According to HSE06-D3(BJ)//r²SCAN+rVV10, the etch step ClF3(g) → ClF (near the surface, with no covalent bond to it) + F (on 1 As) + F (on 1 In) (ClF3 breaking its Cl-F bond) on clean (110) facet of In0.5Ga0.5As (simulation box with 1.46 nm² in-plane area) (remark: a lower product lies off this path; its k-points omit Γ, so the gap may be too wide; the alloy is an ordered stand-in) has a computed energy gap E_g of the thin slab with its surface states after reaction, before product desorption of 1.97 eV.